{"formula": "tetragonal NbAl3", "sg": "I4/mmm", "case": "D0₂₂ structure, uniaxial compression along [100], other stresses relaxed", "xc": "r2SCAN", "true compressive stress (at 0.8% compressive strain) [GPa]": 1.81, "true compressive stress (at 2% compressive strain) [GPa]": 4.54, "true compressive stress (at 4% compressive strain) [GPa]": 9.21, "true compressive stress (at 6% compressive strain) [GPa]": 13.8, "true compressive stress (at 8% compressive strain) [GPa]": 18.1, "true compressive stress (at 10% compressive strain) [GPa]": 21.8}
{"formula": "cubic Sc2O3", "case": "migration of the Ti_Sc–V_Sc pair, path: the lowest for long-range travel, charge -2", "xc": "r2SCAN", "remark": "a rival form or path lies close; not checked against measurements", "lowest principal value of the saddle's elastic dipole less the ground state's orientation average (positive if it expands the crystal) [eV]": -5.2, "middle principal value of the saddle's elastic dipole less the ground state's orientation average (positive if it expands the crystal) [eV]": 6.6, "highest principal value of the saddle's elastic dipole less the ground state's orientation average (positive if it expands the crystal) [eV]": 17.1}
{"formula": "amorphous InGaZnO_x (In/Ga/Zn molar ratio 5/1/3)", "case": "In atom (neighbours O at 2.04, 2.07, 2.08, 2.29 and 2.35 Å; nearest metal Zn at 3.09 Å; 2.56 Å from the defect) at an O vacancy (charge +2; the missing O was bonded to 2 In and 2 Zn; nearest metals In at 2.1 Å, Zn at 2.4 Å, In at 2.6 Å, Zn at 2.8 Å and Zn at 2.8 Å)", "xc": "LAK ΔSCF on r²SCAN geometries", "remark": "not checked against measurements; a learned potential made the glass; includes a lasting rearrangement of the glass; without the cell's charged background, about 0.2 eV higher per unit of positive charge", "core-level In 3d binding-energy shift (relative to its element's mean in the defect-free film) [eV]": -0.08}
{"formula": "amorphous InGaZnO_x (In/Ga/Zn molar ratio 3/2/1)", "case": "O atom (bonded to 2 In, 1 Ga and 1 Zn; to 2 In and 1 Ga without the defect; 3.45 Å from the defect) at an O vacancy holding two H (charge 0; as two H on metals; the missing O was bonded to 2 In, 1 Ga and 1 Zn; nearest metals Zn at 1.7 Å, Ga at 2.0 Å, In at 2.8 Å, In at 2.8 Å and In at 3.2 Å)", "xc": "LAK on r²SCAN geometries", "remark": "such values missed their lab check; a learned potential made the glass; includes a lasting rearrangement of the glass", "quadrupole coupling C_Q of ¹⁷O [MHz]": 2.82}
{"formula": "Ni(111) with 1.2 Cl per nm² on its terrace", "case": "etch step *NiCl + *Cl → NiCl2(g) (the Ni is an adatom, and takes Cl from the terrace), 0.83 nm² cell", "xc": "transition-state theory on r²SCAN+rVV10", "remark": "not checked against measurements; a higher saddle may lie on the way; the products lie above the transition state", "log10 of the rate constant of crossing the barrier in s⁻¹ (25 °C)": 9.8, "log10 of the rate constant of crossing the barrier in s⁻¹ (250 °C)": 11.1, "log10 of the rate constant of crossing the barrier in s⁻¹ (600 °C)": 11.8}
{"formula": "Mo(110)/a-SiO2/Mo(110) MIM structure with 1.8 added oxygen atoms per nm²", "case": "Mg on Si's site (3.2 Å into the amorphous SiO2 from the electrode's outer plane; nearest its centre are Mg at 0.0 Å, O at 1.8 Å and O at 2.0 Å) in a stack", "xc": "PBEsol on r²SCAN geometries", "remark": "atoms' shifts narrowly missed their lab check; one small model of the interface; the stack has a lower, rebuilt form; includes a wider rearrangement of the stack", "initial-state O 1s binding-energy shift caused by the defect (one atom 1.8 Å from the defect's centre) [eV]": -1.42, "initial-state O 1s binding-energy shift caused by the defect (one atom 2.0 Å from the defect's centre, the lower in value of 2 sorts there) [eV]": 0.15, "initial-state O 1s binding-energy shift caused by the defect (one atom 2.0 Å from the defect's centre, the higher in value of 2 sorts there) [eV]": 0.23, "initial-state Si 2p binding-energy shift caused by the defect (one atom 2.9 Å from the defect's centre) [eV]": -0.17, "initial-state Si 2p binding-energy shift caused by the defect (one atom 3.0 Å from the defect's centre) [eV]": -0.74, "initial-state O 1s binding-energy shift caused by the defect (one atom 3.1 Å from the defect's centre) [eV]": 0.17}
{"formula": "gaseous BCl(NH2)", "case": "name: amidochloroboron", "xc": "binary-encounter-Bethe (BEB) theory on G0W0 levels//ωB97X-D3(BJ)", "remark": "not checked against measurements", "total electron-impact ionization cross section at 10 eV [Å²]": 0.158, "total electron-impact ionization cross section at 12 eV [Å²]": 0.429, "total electron-impact ionization cross section at 15 eV [Å²]": 1.38, "total electron-impact ionization cross section at 20 eV [Å²]": 3.17, "total electron-impact ionization cross section at 30 eV [Å²]": 5.71, "total electron-impact ionization cross section at 50 eV [Å²]": 7.74}
{"formula": "OH-covered β-Ga2O3(010) (terminal hydroxyl density 5.8 nm⁻², bridging hydroxyl density 5.8 nm⁻²)", "case": "C atom (in CHO2; bonded to H and 2 O) of reacted HCOOH (split into CHO2 (on Ga) and H (on O)), surface coverage 0.73 nm⁻²", "xc": "r²SCAN ΔSCF on r²SCAN+rVV10 geometries", "remark": "not checked against measurements; other products may be lower; less sure, as electrons probably drifted into a level that the hole pulls down", "core-level C 1s binding-energy shift (relative to C bonded to H and 2 O in gaseous HCOOH) [eV]": -1.95, "final-state (screening) part of the C 1s shift (relative to C bonded to H and 2 O in gaseous HCOOH) [eV]": -1.86}
{"formula": "zinc-blende GaP", "sg": "F-43m", "case": "Cd on Ga's site next to Mg on Ga's site, charge -1, spin 1/2, about Cs symmetry, nucleus: Ga with 4 P at 2.30 to 2.37 Å, 2.3 Å from the atom with the most spin, mean of 2 alike", "xc": "r²SCAN on HSE06 geometries", "net spin on the atom (in its Voronoi cell) [electrons]": -0.001}
{"formula": "CO-precovered Rh(211) (9.4 CO per nm²) with adsorbed OH", "case": "supercell area of 1.07 nm²", "xc": "optB88-vdW//rev-vdW-DF2", "remark": "the same calculation in rev-vdW-DF2 missed its lab check on clean surfaces", "formation energy (against H2O(g) and H2(g)) [eV]": 0.00, "change in adsorption energy from the clean surface (positive if weaker) [eV]": 0.62}
{"formula": "amorphous InGaZnO_x (In/Ga/Zn molar ratio 1/3/6)", "case": "Ga atom (bonded to 5 O; 3.13 Å from the defect) at interstitial H (charge -1; as H on metal; nearest metals Zn at 1.7 Å, Zn at 1.8 Å, Zn at 1.9 Å, Zn at 2.4 Å and Ga at 3.1 Å)", "xc": "r2SCAN", "remark": "not checked against measurements; a learned potential made the glass; usually not the lowest form at this charge; includes a lasting rearrangement of the glass; without the cell's charged background, about 0.2 eV higher per unit of positive charge; with the core hole its sign may differ", "initial-state Ga 1s binding-energy shift (relative to its element's mean in the defect-free film) [eV]": -0.09, "initial-state Ga 1s binding-energy shift (relative to the same atom without the defect) [eV]": 0.00}
{"formula": "α-cristobalite SiO2(101) surface with 4.9 single silanol groups per nm²", "case": "band of the O-H stretch of hydrogen-bonded OH bonded to Si (one mode per cell) at the reacting site before the step O-HfCl3* + iPrOH → O-HfCl2(OiPr)* + HCl (earlier: HfCl4 binds at O-H and loses Cl as HCl), 1.6 nm² surface cell", "xc": "PBEsol", "remark": "such values missed their lab check in r2SCAN+rVV10", "harmonic wavenumber [cm-1]": 3441}
{"formula": "GaAs", "case": "Si–vacancy complex (SiAs–VAs), charge +2, Cs symmetry, local vibrational mode: the 3rd highest of 3, mainly a stretch of Ga-Si", "xc": "r2SCAN", "isotope shift of the harmonic wavenumber (³⁰Si in place of ²⁸Si at the defect's Si) [cm-1]": -8.1}
{"formula": "Ga-Zn-O in the amorphous phase (Ga:Zn at. ratio 2:1)", "case": "Ga atom (neighbours O at 1.85, 1.86, 1.88 and 1.88 Å; nearest metal Ga at 3.13 Å; 4.32 Å from the defect) at an O vacancy holding one H (charge 0; as H on metal; the missing O was bonded to 2 Ga and 2 Zn; nearest metals Zn at 1.9 Å, Ga at 2.0 Å, Zn at 2.4 Å, Ga at 2.4 Å and Zn at 3.4 Å)", "xc": "r2SCAN", "remark": "not checked against measurements; a learned potential made the glass; it may ionize in a larger cell; this method's Ga and In couplings were 30 to 70% too small in two measured radicals; the isotropic part lacks core polarization; this form is never the stable one in HSE06", "isotropic ⁶⁹Ga hyperfine coupling [MHz]": 156, "principal ⁶⁹Ga hyperfine value (smallest in size) [MHz]": 153, "principal ⁶⁹Ga hyperfine value (middle in size) [MHz]": 154, "principal ⁶⁹Ga hyperfine value (largest in size) [MHz]": 161}
{"formula": "gas-phase proton-transfer ligand exchange between Si(CH3)3(N(CH3)2) and CH3SH forming Si(CH3)3(SCH3) + HN(CH3)2", "xc": "transition-state theory with Eckart tunneling on r²SCAN-D4//ωB97X-D3(BJ)", "remark": "the same calculation in ωB97M-V missed its lab check on rates; part of the path wasn't followed, so the barrier may be higher", "log10 of the rate constant in cm³ molecule⁻¹ s⁻¹ (100 °C, high-pressure limit)": -26.8, "log10 of the rate constant in cm³ molecule⁻¹ s⁻¹ (200 °C, high-pressure limit)": -24.5, "log10 of the rate constant in cm³ molecule⁻¹ s⁻¹ (300 °C, high-pressure limit)": -22.9, "log10 of the rate constant in cm³ molecule⁻¹ s⁻¹ (400 °C, high-pressure limit)": -21.8}
{"formula": "the reaction NH3* → NH2* + H* on Mo(321) precovered with 3.6 N(CH3)2 per nm²", "case": "1.11 nm² cell", "xc": "RPBE//rev-vdW-DF2", "remark": "not checked against measurements", "reaction energy (each species adsorbed separately) [eV]": -1.15}